Computed values

At the PBEsol+SOC level, Ti2VAu in Ama2 shows a DOS within ~0.2 eV of E_F of 0.841 states/eV per atom.
At the DFT (PBEsol) level, IrCu4Ag in P3m1 shows a lowest zone-center optical phonon frequency (negative if imaginary) of 44.06 1/cm.
At the MACE-MPA-0 (machine-learned potential) level, V7Cr6 in R-3m (remark: without LO-TO splitting) shows an ω_max(Γ) of 285 1/cm.
According to HLE17, PF3 in Ama2 has a computed smallest direct gap of 7.044 eV.
According to DFT (PBEsol), TiGeSe in P4/nmm has a volume of 16.6 Å³ per atom.
According to r²SCAN+D3(BJ)-ATM+SOC, TaW4 in I4/m (remark: doubtful: it includes the strain energy of another functional's geometry) has an E_f of -0.08 eV atom⁻¹.
At the MS-B86bl level, LuCoGe3 in I4mm shows an E_f of -0.47 eV atom⁻¹.
According to DFT (r2SCAN), NaBaTeF in P4/nmm (remark: doubtful) has a hole effective mass (harmonic mean over directions) of 0.813 m₀.
At the DFT (r2SCAN) level, Ni2Au3CuSn6 in P-31m (biaxially strained by +0.5% in the (0001) plane) (remark: doubtful: the average over energy may be far from the value at the Fermi level itself, and can even change the other way) shows a DOS within ~0.4 eV of E_F of 0.389 states/eV per atom.
At the hybrid DFT (HSE06) level, Tl2HfCl4Br2 in C2/m shows a calculated density of 5.116 g/cm3, an avg. NN distance r_NN of 2.685 Å, a unit cell dimension a of 13.16 Å, a length of lattice vector b of 7.211 Å, a unit cell dimension c of 7.505 Å and a conventional unit-cell parameter β of 125.9 °.
At the DFT (PBEsol) level, Ga2Al5P7 in R3m shows an electron effective mass of 0.34 m₀.
At the DFT (PBEsol) level, ordered Ta0.25Nb0.75N in C2/m shows a volume of 10.4 Å³ per atom.
According to PET-OMat-S (machine-learned potential), CoNi5 in P-62m has an elastic constant C44 of 65.35 GPa, a Poisson's ratio from the Hill-averaged bulk and shear moduli of 0.312, a longitudinal acoustic velocity (polycrystalline average) of 5.867 km/s, an isotropic aggregate V_S of 3.068 km/s and a Debye temperature (elastic) of 462.1 K.
At the rVV10 level, HfTaTeSSe2 in Pm shows a DOS within ~0.4 eV of E_F of 0.474 states/eV per atom.
At the rVV10 level, Xe in P6_3/mmc shows a hole effective mass (harmonic mean over directions) of 1.252 m₀.
According to HISS, Ti6Nb3FeRu2 in Cmmm has a DOS within ~0.4 eV of E_F of 0.587 states/eV per atom.